Compound & Space group & System & Method & Result \\
\hline
KAgZrF6 & P312 & Br substituting for F, 2.78% Br & DFT-HSE06 & calculated largest energy gap near the Fermi level 4.859 eV; calculated highest occupied to lowest unoccupied eigenvalue gap 4.859 eV \\
intermetallic ScTiCo₄Ga₆ & Amm2 & - & DFT-HSE06 & E_form -0.18 eV/atom \\